First-principles data

crystal	case	method	remark	result
amorphous 4:1:1 indium-gallium-zinc oxide	O atom (bonded to 3 In and 1 Zn; to 4 In and 1 Zn without the defect; 2.87 Å from the defect) at an O vacancy holding one H (charge -1; as H on metal; the missing O was bonded to 4 In; nearest metals In at 1.6 Å, In at 2.0 Å, In at 2.3 Å, In at 2.7 Å and In at 3.8 Å)	r²SCAN	such values missed their lab check; a learned potential made the glass; it may ionize in a larger cell; metals trap two of the electrons, and in HSE06 such forms are almost never as stable as charge +1	quadrupole coupling C_Q of ¹⁷O 0.57 MHz; field-gradient asymmetry η 0.14
non-crystalline Ga-Zn oxide of metal composition Ga:Zn = 2:1	O atom (bonded to 3 Ga and 1 Zn; 3.40 Å from the defect) at an O vacancy (charge +2; the missing O was bonded to 2 Ga and 2 Zn; nearest metals Ga at 2.2 Å, Zn at 2.4 Å, Ga at 2.4 Å, Zn at 2.7 Å and Zn at 2.8 Å)	r²SCAN	such values missed their lab check; a learned potential made the glass	quadrupole coupling C_Q of ¹⁷O 1.62 MHz; field-gradient asymmetry η 0.80
amorphous Ga-Zn oxide (Ga:Zn = 5:1)	O atom (bonded to 3 Ga; 2.87 Å from the defect) at an O vacancy holding one H (charge -1; as H on metal; the missing O was bonded to 2 Ga and 2 Zn; nearest metals Zn at 1.6 Å, Ga at 1.8 Å, Ga at 2.1 Å, Zn at 2.2 Å and Ga at 3.2 Å)	LAK on r2SCAN geometries	such values missed their lab check; a learned potential made the glass; metals trap two of the electrons	quadrupole coupling C_Q of ¹⁷O 5.43 MHz
amorphous 3:1:1 indium-gallium-zinc oxide	O atom (bonded to 2 In and 1 Zn; 2.44 Å from the defect) at an O vacancy with one H 2.7 Å away (charge -1; as H on metal; the missing O was bonded to 2 In and 1 Ga; the metals nearest to the vacant site are In at 1.5 Å, Ga at 1.7 Å, In at 2.9 Å, Zn at 3.2 Å and In at 3.3 Å)	HSE06 on r2SCAN geometries	such values missed their lab check; a learned potential made the glass; metals trap two of the electrons, and in HSE06 such forms are almost never as stable as charge +1; includes a lasting rearrangement of the glass	quadrupole coupling C_Q of ¹⁷O 4.12 MHz
amorphous 3:2:1 indium-gallium-zinc oxide	O atom (bonded to 4 In; 3.88 Å from the defect) at an O vacancy with one H 2.8 Å away (charge -1; as H on metal; the missing O was bonded to 4 In; the metals nearest to the vacant site are In at 1.7 Å, In at 2.0 Å, In at 2.2 Å, In at 2.4 Å and Ga at 3.4 Å)	r²SCAN	such values missed their lab check; a learned potential made the glass; it may ionize in a larger cell; metals trap two of the electrons, and in HSE06 such forms are almost never as stable as charge +1	quadrupole coupling C_Q of ¹⁷O 3.04 MHz; field-gradient asymmetry η 0.55
non-crystalline Ga-Zn oxide of metal composition Ga:Zn = 1:5	O atom (bonded to 3 Zn; 3.91 Å from the defect) at interstitial H (charge -1; as a hydroxyl; nearest metals Zn at 2.4 Å, Zn at 2.5 Å, Zn at 2.5 Å, Zn at 2.8 Å and Zn at 3.1 Å)	r²SCAN	such values missed their lab check; a learned potential made the glass; it may ionize in a larger cell; metals trap two of the electrons, and in HSE06 such forms are almost never as stable as charge +1	quadrupole coupling C_Q of ¹⁷O 4.60 MHz; field-gradient asymmetry η 0.39
amorphous 1:1:4 indium-gallium-zinc oxide	O atom (bonded to 1 In and 3 Zn; 3.13 Å from the defect) at an O vacancy with one H 4.2 Å away (charge -1; as H on metal; the missing O was bonded to 1 In and 3 Zn; the metals nearest to the vacant site are Ga at 1.5 Å, In at 1.8 Å, Zn at 2.5 Å, Zn at 2.6 Å and Zn at 3.3 Å)	HSE06 on r2SCAN geometries	such values missed their lab check; a learned potential made the glass; metals trap two of the electrons, and in HSE06 such forms are almost never as stable as charge +1	quadrupole coupling C_Q of ¹⁷O 2.79 MHz
amorphous 1:3:6 indium-gallium-zinc oxide	O atom (bonded to 2 Ga and 1 Zn; 3.56 Å from the defect) at interstitial H (charge -1; as H on metal; nearest metals Zn at 1.7 Å, Zn at 1.9 Å, Zn at 2.0 Å, Zn at 3.1 Å and Zn at 3.4 Å)	LAK on r2SCAN geometries	such values missed their lab check; a learned potential made the glass; usually not the lowest form at this charge; includes a lasting rearrangement of the glass	quadrupole coupling C_Q of ¹⁷O 4.65 MHz